{"formula": "InAlP2", "sg": "P-4m2", "case": "Mo on In's site", "xc": "r2SCAN with HSE06 band edges", "most positive thermodynamically stable charge state [e]": 1, "lowest stable charge state q [e]": -1}
{"formula": "the aqueous reaction HF + Ge(OH)(OGeOH) → GeF(OH) + Ge(OH)2", "case": "undissociated molecules at 1 mol/L in pure water, no explicit solvent", "xc": "ωB97M-V/C-PCM//B3LYP-D4", "remark": "checked against only a few measurements", "Gibbs free energy of reaction at 25 °C [kJ/mol]": -30.8}
{"formula": "ordered Hf0.5Zr0.5O2", "sg": "Pc, monoclinic", "case": "defect pair of an Al atom occupying a Hf lattice site and an Al atom occupying a Hf lattice site (Al_Hf–Al_Hf), polar orthorhombic phase, Hf and Zr in alternate (001) planes, charge -1, spin 1/2, about C1 symmetry, nucleus: O with 1 Al at 2.03 Å, 1 Hf at 2.05 Å, 1 Zr at 2.18 Å and 1 O at 2.24 Å, 2.24 Å from the atom with the most spin", "xc": "DFT-HSE06", "remark": "this charge is never the stable one", "N_p↑ − N_p↓ in the atom's PAW sphere [electrons]": 0.201}
{"formula": "non-crystalline In-Ga oxide of metal composition In:Ga = 1:5", "case": "O atom (bonded to 1 In and 2 Ga; 2.43 Å from the defect) at an O vacancy (charge +2; the missing O was bonded to 3 Ga; nearest metals Ga at 1.7 Å, Ga at 2.1 Å, Ga at 2.2 Å, Ga at 2.5 Å and Ga at 3.3 Å)", "xc": "HSE06 on r2SCAN geometries", "remark": "such values missed their lab check; a learned potential made the glass", "¹⁷O C_Q [MHz]": 4.34}
{"formula": "hydroxylated wurtzite ZnO(10-10), with 3.0 terminal OH, 3.0 bridging OH and 3.0 H2O per nm²", "case": "reaction O-H* + ZnEt2 → O-ZnEt* + C2H6 (first ligand exchange), 1.34 nm² cell", "xc": "RPBE//r2SCAN+rVV10", "remark": "not checked against measurements", "adsorption energy before reaction (negative if bound) [eV]": 0.57, "energy of the separated products relative to the separated reactants [eV]": -0.84, "reaction energy for the lowest-energy site found, between separated reactants and separated products [eV]": -1.03, "energy of the adsorbed products relative to the separated reactants, before desorption [eV]": -0.54, "desorption energy of the gas-phase product [eV]": -0.29}
{"formula": "clean Si0.5Ge0.5(100)-p(2×2) with asymmetric dimers after uptake of 9.8 Br/nm²", "case": "removal of one surface atom as GeBr(g), 1.23 nm² supercell", "xc": "HSE06//r2SCAN+rVV10", "remark": "not checked against measurements; a rebuilt layer, which a real surface needn't reach; an upper bound; one random arrangement of the alloy", "energy of removal at the most favourable site found, using surface ligands where any are needed [eV]": 4.08}
{"formula": "the reaction SiH2Cl2* → SiH2Cl* + Cl* on Si-terminated C54-TiSi2(111) precovered with 4.4 CH3CH(CH3)O per nm²", "case": "1.36 nm² cell", "xc": "rev-vdW-DF2", "remark": "this method missed its lab check on clean surfaces' barriers; the surface itself rearranges; the layer rearranges into a higher form than its reference, and a lower one may exist; the layer has a lower arrangement that the search missed; counts from the reactant's rearranged layer; the top may be too high, as its layer is in a higher form than the reactant's; the search may have missed a lower arrangement of the layer; getting through the layer probably has a higher barrier", "E_TS − E(separately adsorbed products) [eV]": 0.71}
{"formula": "gas-phase reaction Ru(C2H5)Cp(CO)2 + Si(O)(OSiH3)2 → Ru(OSi(OSiH3)2(CH2CH3))Cp(CO)2", "case": "second reactant: a molecular model of a silanone, which is an Si=O; surface modeled: silica", "xc": "ωB97X-D3(BJ)", "ΔS_rxn at 298 K and 1 bar [J/(mol K)]": -197.3, "ΣZPE(products) − ΣZPE(reactants) [kJ/mol]": 4.6}
{"formula": "amorphous HfO2 on amorphous Al2O3", "case": "O atom (bonded to 4 Hf at 2.02 to 2.80 Å; 6.0 Å from the defect's centre; 5.5 Å into the amorphous HfO2 from the interface) at an O vacancy (charge -2; 0.5 Å into the amorphous HfO2 from the interface) in a stack", "xc": "HSE06 ΔSCF", "remark": "atoms' shifts narrowly missed their lab check; one small model of the interface; includes a wider rearrangement of the stack", "O 1s binding energy shift relative to the average inside the defect-free amorphous HfO2 [eV]": -1.03}
{"formula": "reaction of H3PO4 with MoO2(OH)–OMoO2OH (model compound for MoO3) that cleaves the Mo–O linkage in aqueous solution", "case": "2 additional explicit water molecules, 1 M etchant, pathway in which the metal first binds the incoming group", "xc": "LC-ωPBE-D3(BJ)/SMD//B3LYP-D4", "remark": "this method missed its lab check; includes the metal's uptake of water; the metal may hold too few waters; forms with a further bridge, which can be much lower, were left out", "G_rel of the product complex (25 °C, reference: infinitely separated reactants) [kJ/mol]": -1.7}
{"formula": "Mn replacing Al at the coincidence interface of RhAl(110) with O-terminated α-quartz SiO2(0001)", "case": "substitutional on Al (0.8 Å from the interface plane, one solute per 1.25 nm²), 10:6 commensurate cells, misorientation 0°, SiO2 strains 0.9% and -1.1%", "xc": "DFT-r2SCAN", "remark": "not checked against measurements; an idealized interface, with no sites tried inside the SiO2; the partner has distorted", "impurity segregation energy with respect to a substitutional lattice site in bulk RhAl (negative if bound) [eV]": 0.38}
{"formula": "bare cubic TaN(100), distorted", "case": "surface Ta atom (bonded to 5 N, and to Se of the adsorbate; 0.6 Å below the adsorbate-free surface's top heavy atom) beside reacted H2Se (split into HSe (on Ta) and H (on N)), coverage 0.65 per nm²", "xc": "RPBE ΔSCF on r2SCAN+rVV10 geometries", "remark": "its lab check passed, but had no case like this; the thin slab distorts; the surface is metastable, as it has a lower form; the slab is probably too thin, so it may be 0.4 eV off; other products may be lower", "XPS chemical shift of Ta 4f7/2 from the substrate component [eV]": -0.24}
{"formula": "a single Au adatom on Si(111), with one F on each top Si atom", "xc": "HSE06+D3(BJ)//r2SCAN+rVV10", "remark": "the same calculation in r2SCAN+rVV10 missed its lab check on metal adatoms; the adatom is metastable, as it's lower once it enters or rearranges the surface; the program warned about an electronic state; may depend on the cell and k-mesh; an idealized termination", "adatom adsorption energy, E_ads = E(slab+atom) − E(slab) − E(atom) [eV]": -0.639}
{"formula": "amorphous 3:2:1 indium-gallium-zinc oxide", "case": "Ga atom (bonded to 4 O at 1.83 to 1.89 Å) (the lower in coupling of 2 such), defect-free, melt-quenched sample 7", "xc": "DFT-r2SCAN", "remark": "such values missed their lab check; a learned potential made the glass", "NQCC C_Q for Ga-71 [MHz]": -13.6, "quadrupolar asymmetry parameter η_Q": 0.58}
{"formula": "ditantalum carbide", "sg": "P-3m1, trigonal", "case": "Au diffusion by exchange with a vacancy, at a Ta lattice site with a paired Ta vacancy, rich limits bounded by the pure elements or by spontaneously forming vacancies, no competing compounds included", "xc": "PBEsol on r2SCAN geometries", "remark": "the same calculation in r2SCAN missed its lab check; diffusion in real samples may be far faster", "Q with thermal equilibrium vacancies (Ta-rich limit) [eV]": 7.53, "Q with thermal equilibrium vacancies (C-rich limit) [eV]": 6.53}
{"formula": "amorphous Si2N2O with 1.7 × 10¹⁴ NH2/cm², 3.4 × 10¹⁴ OH/cm² and 3.4 × 10¹⁴ NH/cm²", "case": "etch step (*NH)(*O)SiF2 + HF(g) + HF(g) → (*O)SiF3···*NH2 + HF(g) (HF adding across the Si-N back bond, with a second HF as the proton's relay; once the site has reacted with 1 HF), at the Si initially coordinated to two F (1.58, 1.60 Å), one O (1.62 Å) and one N (1.68 Å), 1.18 nm² surface cell", "xc": "transition-state theory on r2SCAN+rVV10", "remark": "this method missed its lab check on barriers; a higher saddle may lie on the way; a proton is already shared or passed in the adsorbed state; its edge-sharing tetrahedra may be unusually reactive; one patch of a glass that a learned potential made; one site of one small amorphous model; the surface is metastable, as it has a lower form", "log₁₀[k(25 °C)/s⁻¹] for reaction from the adsorbed complex": -10.5, "log₁₀[k(250 °C)/s⁻¹] for reaction from the adsorbed complex": -0.8, "log₁₀[k(600 °C)/s⁻¹] for reaction from the adsorbed complex": 4.4}
{"formula": "O vacancy in the interface region of SiO2 on Si(001), model 3", "case": "0.9 Å into the Si from interface 1, total charge 0, reaction: among the atoms of Si-Si + NH3, a step that breaks N-H and forms Si-H", "xc": "DFT-HSE06", "remark": "one path at one site in one model; not checked against measurements", "reaction energy, ΔE [eV]": -0.33}
{"formula": "Ce(NO2)(H2O)7²⁺ (aq)", "case": "distorted capped square antiprismatic, doublet, ligand bound by 2 O; ligand, in any protonation state: nitrite", "xc": "ωB97M-V/SMD//B3LYP-D4 with no outer waters", "intrinsic atomic orbital (IAO) charge of the Ce atom [e]": 1.48, "IAO charge on the NO2 ligand [e]": -0.64, "IAO group charge averaged over the water ligands [e]": 0.17, "most positive IAO partial charge among the hydrogen atoms [e]": 0.430, "unpaired spin population on the Ce atom": 1.01}
{"formula": "reactant complex of the gas-phase abstraction Cu(hfac)(cod) + OH → Cu(cyclo[CH2CH2CHCHCH2CHCHCH])(hfac) + H2O", "case": "doublet; cod: 1,5-cyclooctadiene, hfac: hexafluoroacetylacetonate", "xc": "PW6B95-D3(BJ)//ωB97X-D3(BJ)", "remark": "not checked against measurements", "298 K enthalpy referenced to the isolated reactants [kJ/mol]": -143.1}
{"formula": "monoclinic HfO2", "sg": "P21/c", "case": "Si on Hf's site next to Zr on Hf's site, charge -1, spin 1/2, about C1 symmetry, nucleus: Zr with 7 O at 2.09 to 2.22 Å, part of the defect, 3.33 Å from the atom with the most spin", "xc": "DD-PBE0 on HSE06 geometries", "remark": "the isotropic part lacks core polarization", "b(⁹¹Zr) (axial hf coupling, A∥ = a + 2b) [MHz]": 0.24}
{"formula": "non-crystalline Ga-Zn oxide of metal composition Ga:Zn = 1:2", "case": "O atom (bonded to 4 Zn; 2.80 Å from the defect) at an O vacancy holding one H (charge +1; as H on metal; the missing O was bonded to 1 Ga and 3 Zn; nearest metals Ga at 1.9 Å, Zn at 2.0 Å, Zn at 2.5 Å, Zn at 2.6 Å and Zn at 3.5 Å)", "xc": "LAK on r2SCAN geometries", "remark": "such values missed their lab check; a learned potential made the glass", "¹⁷O C_Q [MHz]": -1.59}
{"formula": "amorphous 4:1:1 indium-gallium-zinc oxide", "case": "In atom (with a share of the trapped electrons; neighbours O at 2.05, 2.09, 2.41 and 2.50 Å; nearest metal In at 2.86 Å; 4.44 Å from the defect) at interstitial H (charge -1; as a hydroxyl; nearest metals Zn at 2.4 Å, In at 2.6 Å, In at 2.7 Å, In at 3.0 Å and In at 3.3 Å)", "xc": "LAK on r2SCAN geometries", "remark": "such values missed their lab check, which had only other elements; a learned potential made the glass; metals trap two of the electrons, and in HSE06 such forms are almost never as stable as charge +1; includes a lasting rearrangement of the glass; the sign means little, as η is near 1", "¹¹⁵In NQCC (C_Q) [MHz]": -400, "quadrupolar asymmetry parameter η_Q": 0.96}
{"formula": "reaction Cu(dmap)2(a) → Cu(CH3N(CH3)CH2CH(CH2)O)(dmap)(a) + H(a) on Al-terminated θ-CuAl2(001) predosed with 2.7 CH3CH(CH2)CH3 per nm²", "case": "1.83 nm² cell, dmap: 1-dimethylamino-2-propoxide", "xc": "rev-vdW-DF2", "remark": "the surface itself rearranges; the layer rearranges into a higher form than its reference, and a lower one may exist; the search may have missed a lower arrangement of the layer", "C–H distance in the transition state, breaking bond [Å]": 1.51, "imaginary frequency of the transition state (magnitude, rigid slab) [1/cm]": 1367, "Bader charge on the adsorbate in the transition state (net) [e]": -2.72, "ZPE correction to E_a,fwd [eV]": -0.19}
{"formula": "bare Al(111)", "case": "band of the symmetric Al-N stretch of N bonded to two Al and two C (mixed with the motion of the slab's own bonds; one mode per cell) at the reacting site after the step SiMe3* → SiMe2* + Me* (earlier: SiMe3(NMe2) dissociates at its bond to NMe2), 1.1 nm² cell", "xc": "rev-vdW-DF2", "remark": "such values missed their lab check in r2SCAN+rVV10; the product may have lower forms", "harmonic frequency [1/cm]": 333}